Simulation summary

Pt1 Rh3 in No. 221 / LDA (remark: doubtful: it includes the strain energy of another functional's geometry) / enthalpy of mixing ΔH_mix with respect to pure Fm-3m platinum and Fm-3m rhodium -16.10 meV/atom
Pt3 Rh1 in No. 221 / LDA (remark: doubtful: it includes the strain energy of another functional's geometry) / enthalpy of mixing ΔH_mix with respect to pure Fm-3m platinum and Fm-3m rhodium -8.100 meV/atom